Computed values

r²SCAN gives the (001) facet of tetragonal Sr4YIn5 [P4/mmm] (Sr-terminated, with In, Sr, In, Sr and In beneath) a work function of 2.7 eV.
r²SCAN gives the (101) facet of orthorhombic Cu2TiS4 [Imma] (terminated by a half layer of S, with Cu beneath) a work function of 5.8 eV.
r²SCAN gives the (001) facet of orthorhombic NbW5 [Cmmm] (NbW2-terminated, with 3 W beneath) a work function of 4.7 eV.
r²SCAN gives the (0001) facet of rhombohedral Nb2GaC [R3m] (Ga-terminated, with Nb and C beneath) a work function of 4.3 eV.
r2SCAN+rVV10 predicts that the (10-11) facet of rhombohedral CdIn4Sb4S [R3m] (In-terminated, with S beneath) has a work function of 5.0 eV.
r²SCAN gives the (0001) facet of hexagonal Er2NiAs2 [P63/mmc] (Er-terminated, with As beneath) a work function of 4.0 eV.
r²SCAN gives the (110) facet of cubic YV2Al20 [Fd-3m] (terminated by 0.5 Al (out of 5 Al), with YVAl5, 5 Al and 2 Al beneath) a work function of 4.2 eV.
r²SCAN gives the (100) facet of cubic Ni2AlO4 [Fd-3m] (terminated by a half layer of Al, with Ni2O4 beneath) a work function of 5.6 eV.
r²SCAN predicts that the (0001) facet of rhombohedral Sc4RhPt2Zn [R-3m] (terminated by a half layer of Zn, with Sc beneath) has a work function of 3.4 eV.
r²SCAN predicts that the (101) surface of SrPdPt [Imma] (ending in Pt over Sr) has a work function of 3.2 eV.
r²SCAN predicts that the (130) facet of orthorhombic Nb5Bi [Cmmm] (Nb-terminated, with Nb2Bi beneath) has a work function of 3.6 eV.
r²SCAN gives the (10-10) facet of hexagonal ErNi4B [P6/mmm] (Er2Ni2-terminated, with NiB beneath) a work function of 4.0 eV.